First-principles data

Calculations on the Ti adatom on Al/Ti-terminated D022 Al3Ti(112) (ideal bulk-truncated surface) with GGA-PBEsol (remark: the same calculation in r2SCAN missed its lab check on pure metals' adatoms; its lowest form is Ti on Al's site plus Al adatom; uses lower magnetic states in which it wasn't relaxed; this ideal face wouldn't be stable in equilibrium) yield a migration barrier (across [11-1]) of 1.07 eV, an activation energy of diffusion, formation plus migration (across [11-1], stoichiometric crystal at 300 °C) of 3.16 eV and a migration barrier counted from the lowest metastable state on its path (across [11-1]) of 0.64 eV.

Calculations on one Kr atom in Al₂O₃ in the amorphous state (bottleneck geometry for a single cell: centre to nearest atom of the empty glass 1.26 Å, ring composition 5 Al and 5 O, shortest guest–glass separation Kr···O 2.41 Å) with r²SCAN on r²SCAN+rVV10 geometries (remark: not checked against measurements; a learned potential made the glass; bonds of the glass change) yield a barrier to permeation (highest point of the easiest path through the glass, relative to the free gas) of 6.48 eV and a barrier to diffusion (highest point of the easiest path through the glass, relative to the lowest site) of 4.44 eV.

Calculations on a C atom (in C5H4N; bonded to N and C, and to O of the surface) of reacted pyridine (split into C5H4N (on Ir and O) and H (on Ir)) on Ir(111), with a quarter layer of O in fcc hollows (2×2) (coverage 0.98 per nm²) with RPBE ΔSCF on r²SCAN+rVV10 geometries (remark: its lab check passed, but had no case like this; other products may be lower) yield a core-level C 1s binding energy (from the Fermi level, calibrated to one measured line) of 286.25 eV.

Calculations on the reaction W(CH3)2* + H* → W(CH3)* + CH4* on Si-terminated tetragonal WSi2(112) with RPBE//rev-vdW-DF2 (remark: this method puts whole depositions too far uphill) yield a reaction energy (each species adsorbed separately) of -0.08 eV.

Calculations on the adsorbed O atom on suspended monolayer SnS with the puckered, black-phosphorus-like structure with HSE06 hybrid DFT (remark: an unsure charge correction; such values missed their lab check) yield a transition level above valence band (+2/0) of 0.17 eV, a transition level below conduction band (+2/0) of 2.06 eV, a transition level relative to the vacuum level (+2/0) of -5.04 eV, a transition level above valence band (0/-2) of 1.65 eV, a transition level below conduction band (0/-2) of 0.58 eV and a transition level relative to the vacuum level (0/-2) of -3.56 eV.

With HSE06 hybrid DFT, we obtain for ScAuGe [P63mc] (r2SCAN structure) (remark: its Fermi surface is small, so slight doping could change this greatly) a product ρλ of resistivity and mean free path (constant mean free path, along a) of 148 ×10⁻¹⁶ Ω m², a product ρλ of resistivity and mean free path (constant mean free path, along c) of 244 ×10⁻¹⁶ Ω m² and a product ρλ of resistivity and mean free path (constant mean free path, from the conductivity's mean over directions) of 170 ×10⁻¹⁶ Ω m².

With r2SCAN meta-GGA, we obtain for an O atom (bonded to 1 In, 2 Ga and 1 Zn at 1.89 to 2.48 Å) in amorphous In-Ga-Zn-O (In:Ga:Zn = 2:1:2) (undefected host, quenched structure no. 4) (remark: such values missed their lab check; a learned potential made the glass; the sign means little, as η is near 1) a quadrupole coupling C_Q of ¹⁷O of -1.59 MHz and a field-gradient asymmetry η of 0.93.

With DFT-LDA, we obtain for tetragonal (P42/nmc) HfO2 with Al on 6.25% of the cation sites and compensating vacancies on 1.56% of the O sites (clamped to the polar phase's (111) plane at -1% biaxial strain, in its own lowest orientation, one quasi-random Hf30Al2O63 cell) (remark: not checked against measurements; the tetragonal cell is distorted, and is tetragonal only on average) a mean optical permittivity of 5.03.

With harmonic transition-state theory on optB88-vdW//rev-vdW-DF2, we obtain for the elementary step Ti(CH₃)₂* + H* → Ti(CH₃)* + CH₄* on C49-phase TiSi₂(021) with Si termination (axis order a < c < b) (remark: the same calculation in rev-vdW-DF2 missed its lab check on barriers; the barrier may be far too high, as the path may not begin at the reactant's lowest pose; the path may not begin at the reactant's pose) a log10 of the backward rate constant in s⁻¹ (300 °C, per site at unit coverages) of 0.7.

With r²SCAN with HSE06 band edges, we obtain for a Ga_Al center in monoclinic Al₃N₄Y [No. 8] (chemically ordered alloy, 2a site, 4 N neighbors, mean bond length 1.96 Å) (remark: a lower state may be missing) an only stable charge of 0.00 e.

With r²SCAN+rVV10, we obtain for h-BN-like Al₀.₇₅Sc₀.₂₅N with 16.7% La substitution on the cation sublattice, layers constrained to be planar (film constrained in plane to the (0001) net of the wurtzite phase, equibiaxial strain -1%, alloy modeled by one Al₂₈Sc₁₂La₈N₄₈ SQS) (remark: not checked against measurements) an energy relative to the wurtzite film of 349.4 meV per formula unit.

With HSE06 on r²SCAN geometries, we obtain for a Ga atom (neighbours O at 1.81, 1.87, 1.89 and 1.90 Å; nearest metal Ga at 2.97 Å; 2.11 Å from the defect) at an O vacancy (charge +2; the missing O was bonded to 2 In and 1 Ga; nearest metals Ga at 2.1 Å, In at 2.4 Å, In at 2.8 Å, Ga at 3.5 Å and In at 3.8 Å) in amorphous InGaZnO₄ generated with a cooling rate of 270 K/ps (remark: such values missed their lab check; a learned potential made the glass; includes a lasting rearrangement of the glass) a quadrupole coupling C_Q of ⁷¹Ga of 37.7 MHz and a field-gradient asymmetry η of 0.39.

Calculations on the aqueous cleavage of the Hf-O bond of Hf(OH)3-OHf(OH)3 (a cluster model of HfO2) by NH3 (3 further explicit waters, etchant at 1 mol/L, a path on which the metal first binds the new group) with ωB97M-V/SMD//B3LYP-D4 (remark: this method missed its lab check; the change with temperature is unreliable; the metal has fewer neighbors than in many solids, so may react far more easily than its film; the metal may hold too few waters; ωB97M-V's barriers on metals are below measured ones; forms with a further bridge, which can be much lower, were left out) yield a Gibbs energy barrier at 80 °C (largest rise from the reactants or any minimum reached first) of 69.0 kJ/mol and a log10 of the Eyring rate per bond in s⁻¹ (80 °C, 1 mol/L of etchant) of 2.7.

With r²SCAN+rVV10, we obtain for the reaction GaCl3 → GaCl2* + Cl* at a full inhibitor layer of aniline (bound by aniline → C6H6N* + ½ H2; 2.6 per nm²) on bare molybdenum(110) (1.54 nm² periodic slab model) (remark: not checked against measurements; from a constrained structure, not a true saddle; the inhibitors move aside, over an unknown barrier) a transition-state energy (relative to the separated reactants) of -0.77 eV and an activation barrier (from the adsorbed state) of 0.78 eV.

Calculations on H₂S on an unpassivated rutile TiO₂(110) surface (molecular adsorption, coverage 0.87 nm⁻²) with ωB97M-V//r²SCAN+rVV10 (remark: not checked against measurements; depends on the slab's thickness) yield an adsorption energy (negative if bound) of -0.79 eV.

With r2SCAN meta-GGA, we obtain for an O vacancy occupied by a single H atom in amorphous In-Ga-Zn-O (In:Ga:Zn = 2:3:1) (over 24 sampled electron-trap-capable sites, E_C − E_F = 0 eV) (remark: a learned potential made the glass; not checked against measurements) a share of sites whose stable charge is +1 of 100 %.

With r²SCAN + Landauer transport, we obtain for the Σ19 (116)[1-10] symmetric tilt grain boundary in fcc Rh (remark: this method missed its lab check; may depend on the cell's size; may include another fault beside the boundary) a specific resistance of 0.453 fΩ m², a mean electron reflection probability of 51.8 % and a Landauer conductance per area of 1.144 ×10¹⁵ S/m².

Calculations on TiCl₄ adsorbed on the clean m-HfO₂(001) surface (coverage 0.95 per nm², reacted: split into TiCl3 (on Hf and O) and Cl (on Hf), 1 Ti-Cl bond opened) with rev-vdW-DF2//r²SCAN+rVV10 (remark: not checked against measurements; the surface is metastable, as it has a lower form; other products may be lower) yield a reactive adsorption energy from the gas (negative if exothermic) of -3.44 eV.

With rev-vdW-DF2, we obtain for Ru(chd)(CO)3 adsorbed on Ru(0001) precovered with 1.3 chd per nm² (1.59 nm² cell, chd: 1,3-cyclohexadiene) (remark: the search may have missed a lower arrangement of the layer) a shortest bond from adsorbate Ru to surface Ru of 2.77 Å, a shortest bond from adsorbate C to surface Ru of 2.12 Å, a shortest bond from adsorbate O to surface Ru of 2.15 Å, a longest Ru-C bond length within the adsorbate of 2.25 Å, a longest C-C bond length within the adsorbate of 1.54 Å and a longest C-O bond length within the adsorbate of 1.27 Å.

With rev-vdW-DF2//r²SCAN+rVV10, we obtain for the reaction H2 → H* + H* on TiN(111), with a full layer of O in the places of the next N, and H on one O in three (0.93 nm² cell) (remark: r2SCAN+rVV10 missed its lab check on barriers) an activation barrier (from the adsorbed state) of 2.73 eV and a transition-state energy (relative to the separated reactants) of 2.64 eV.

Calculations on an inhibitor layer of benzoic acid (bound by PhCOOH + OH* → C7H5O2* + H2O) on amorphous SiO₂ with 4.1×10¹⁴ OH/cm² (1.45 nm² periodic slab model) with r²SCAN+rVV10 (remark: this method missed its lab check on layers' densities and losses; one patch of a glass that a learned potential made; the slab has a lower form) yield a saturation coverage (until sites run out or further molecules gain over 0.7 eV less than the first) of 3.4 molecules per nm².

Calculations on TiO₂:Al (rutile, 2 Al_Ti + 1 V_O in 8 f.u.) (single-domain (101) film held at -1% biaxial strain, 0 K, fixed cell, most favorable configuration found, space group P1, ideal rutile coordinate system) with DFT-LDA (remark: the same calculation in r2SCAN+rVV10 missed its lab check; undoped rutile TiO2 comes out much too soft) yield a lowest principal static permittivity of 27.2, a middle principal static permittivity of 37.6 and a highest principal static permittivity of 63.5.

With optB88-vdW//rev-vdW-DF2, we obtain for CHC(O)CHO* → CHC(O)CO* + H* on Cu(111) (remark: the same calculation in rev-vdW-DF2 missed its lab check) an activation barrier from the adsorbed reactant of 1.12 eV.

With LAK on r²SCAN geometries, we obtain for an In atom (bonded to 4 O and 1 H; to 5 O without the defect; 1.89 Å from the defect) at an O vacancy holding one H (charge +1; as H on metal; the missing O was bonded to 1 In, 1 Ga and 1 Zn; nearest metals Ga at 1.8 Å, In at 2.0 Å, Zn at 2.8 Å, In at 3.4 Å and Zn at 3.7 Å) in amorphous In-Ga-Zn-O (In:Ga:Zn = 5:1:6) (remark: such values missed their lab check, which had only other elements; a learned potential made the glass) a quadrupole coupling C_Q of ¹¹⁵In of -245 MHz.

With harmonic transition-state theory on rev-vdW-DF2, we obtain for *HfHCl → *HfH + *Cl on the Hf/N-terminated HfN(100) facet (remark: this method missed its lab check on barriers; the program warned about an electronic state) a log10 of the forward rate constant in s⁻¹ (200 °C) of 0.8, a log10 of the forward rate constant in s⁻¹ (300 °C) of 2.8, a log10 of the forward rate constant in s⁻¹ (400 °C) of 4.3 and a log10 of the backward rate constant in s⁻¹ (300 °C, per site at unit coverages) of 10.5.

With transition-state theory on CCSD(T)//PBE0-D3(BJ), we obtain for the gas-phase reaction InCl2(StBu) → InCl2(SH) + Me2C=CH2 (remark: not checked against measurements) a log10 of the high-pressure rate constant in s⁻¹ (200 °C) of -9.3, a log10 of the high-pressure rate constant in s⁻¹ (300 °C) of -5.1 and a log10 of the high-pressure rate constant in s⁻¹ (400 °C) of -2.2.

With scalar-relativistic r²SCAN, we obtain for an isolated pair of neutral Mn and Ru atoms (lowest electronic state found) an energy of the next electron configuration found above the lowest (1 Å apart) of 0.21 eV, an energy of the next electron configuration found above the lowest (1.1 Å apart) of 0.03 eV, an energy of the next electron configuration found above the lowest (1.2 Å apart) of 0.15 eV, an energy of the next electron configuration found above the lowest (1.3 Å apart) of 0.01 eV, an energy of the next electron configuration found above the lowest (1.5 Å apart) of 0.06 eV and an energy of the next electron configuration found above the lowest (1.6 Å apart) of 0.21 eV.

Calculations on the pre-reactive complex for the silylation reaction MoBr₄ + Si₂H₆ → Mo(SiH₃)Br₃ + SiH₃Br in the gas phase (triplet spin state) with r²SCAN-D4//ωB97X-D3(BJ) (remark: not checked against measurements) yield an enthalpy at 298 K relative to the separated reactants of -2.9 kJ/mol.

With B3LYP-D4/C-PCM with no outer waters, we obtain for the aqueous species Ce(HO₂)(H₂O)₆²⁺ (distorted square antiprismatic, doublet, ligand bound by 1 O and 1 OH, protonated at coordinated O; ligand, in any protonation state: peroxide) a O-H bond length of the most positive H of 0.971 Å, a zero-point energy of 411.5 kJ/mol and a coordination number of Ce of 8.

With r²SCAN+rVV10, we obtain for monoclinic (P21/c) HfO2 with In on 6.25% of the cation sites and Ta on 6.25% of the cation sites (stress-free, one quasi-random Hf28In2Ta2O64 cell) an effective coordination number of In of 6.5, a mean bond length of In of 2.185 Å, an effective coordination number of Hf of 6.7, a mean bond length of Hf of 2.125 Å, an effective coordination number of Ta of 6.6 and a mean bond length of Ta of 2.044 Å.

With r2SCAN meta-GGA, we obtain for O trapped at a vacancy of Ti in TiAl [P4/mmm] (O next to 2 Al and 3 Ti) (remark: run without spin, though r2SCAN would give the crystal moments) a Bader charge of O of -1.63 e and a Bader volume of O of 12.6 Å³.

With r²SCAN-D4//ωB97X-D3(BJ), we obtain for the gas-phase dissociative electron attachment e⁻ + TiCl3(SMe) → TiCl3 + SMe⁻ (remark: not checked against measurements) a thermochemical threshold energy at 0 K of 1.21 eV.